Computed values

OH-terminated α-cristobalite SiO2(101) bearing 4.9 single Si–OH groups per square nanometer, surface O atom (bonded to 2 Si, and to Sr of the adsorbate; 1.8 Å below the adsorbate-free surface's top heavy atom) beside reacted Sr(C5Me5)2 (split into C10H15Sr (on O) and C10H16 (with H from the slab, with no bond to the surface)), coverage 0.61 per nm²
functional: HSE06 ΔSCF on r2SCAN+rVV10 geometries
remark: its lab check passed, but had no case like this; other products may be lower
O 1s binding energy (referenced to the vacuum level of the adsorbate-free surface, calibrated to one measured line): 538.41 eV
O 1s binding energy shift relative to the substrate peak: 0.46 eV

hydroxylated m-HfO2(-111) termination (per nm²: 2.3 terminal OH, 2.3 μ-OH, 2.3 H2O), surface O atom (bonded to H and Hf, and to Sn of the adsorbate; level with the adsorbate-free surface's top heavy atom; one of 2 alike) beside reacted Sn(NMe2)4 (turned into C8H25N4Sn (with H from the slab, on Hf and O)), coverage 0.76 per nm²
functional: PBEsol ΔSCF on r2SCAN+rVV10 geometries
remark: its lab check passed, but had no case like this; other products may be lower
O 1s binding energy (referenced to the vacuum level of the adsorbate-free surface, calibrated to one measured line): 536.44 eV
O 1s binding energy shift relative to the substrate peak: 1.55 eV

hydroxyl-terminated α-Al2O3(0001) at a bridging OH coverage of 15.3 nm⁻², O atom (bonded to C and Ta; accepting 2 H bonds from O; one of 5 alike) of intact adsorbed Ta(OEt)5, coverage 0.73 per nm²
functional: PBEsol ΔSCF on r2SCAN+rVV10 geometries
remark: its lab check passed, but had no case like this
O 1s binding energy (referenced to the vacuum level of the adsorbate-free surface, calibrated to one measured line): 535.83 eV
O 1s binding energy shift relative to the substrate peak: 1.48 eV

bare Cu(100), O atom (in OH; bonded to H, and to 4 Cu of the surface; one of 2 alike) of reacted H2O2 (split into 2 × OH (on Cu)), coverage 0.99 per nm²
functional: PBEsol ΔSCF on r2SCAN+rVV10 geometries
remark: other products may be lower
O 1s core-level binding energy (CLBE, Fermi-level reference, aligned to one measured peak): 531.51 eV

hydroxylated wurtzite ZnO(0001) surface with 5.6 OH per nm² in bridge sites, O atom (in C4H13N2OSn; bonded to H and Sn, and to Zn of the surface; donating an H bond to O) of the adsorbed product of the step O-Sn(NMe2)3* + H2O → O-Sn(NMe2)2(OH)* + HNMe2 (earlier: Sn(NMe2)4 binds at O-H and loses NMe2 as HNMe2), coverage 0.92 per nm²
functional: PBEsol ΔSCF on r2SCAN+rVV10 geometries
remark: its lab check passed, but had no case like this; the slab has an unscreened polarization field; the slab's own field lowers the top's lines by roughly 0.2 eV against the substrate's; the product may have lower forms
O 1s binding energy (referenced to the vacuum level of the adsorbate-free surface, calibrated to one measured line): 534.30 eV
O 1s binding energy shift relative to the substrate peak: 0.77 eV